| compound | space group | method | volume [Å³/atom] |
|---|---|---|---|
| Zr$_{3}$MgC | Cmcm | r2SCAN | 19.4 |
| LaLi$_{2}$KBr$_{6}$ | R3 | r2SCAN+rVV10 | 29.4 |